[TASK on r2SCAN geometries] GaN (P63mc) with Ti on 6.25% of the Ga sites (2.7×10²¹ cm⁻³), periodic array of neutral dopants, at the undoped r2SCAN lattice, site symmetry m, no spin-orbit coupling (remark: not checked against measurements; another form is close in energy, and other methods may prefer it; dopant states pin the Fermi level, so the carrier count is an estimate): mean energy of the minority-spin Ti d level in the conduction band (above the valence band edge) = 5.49 eV, bottom of the minority-spin Ti d level in the conduction band (above the valence band edge) = 4.64 eV, top of the minority-spin Ti d level in the conduction band (above the valence band edge) = 7.04 eV, filling of the minority-spin Ti d level in the conduction band = 0.0 %, share on Ti of the minority-spin Ti d level in the conduction band = 61 %